First-principles data

dipotassium sulfide (No. 62); vdW-DF-C09; calculated minimum vertical band gap 2.394 eV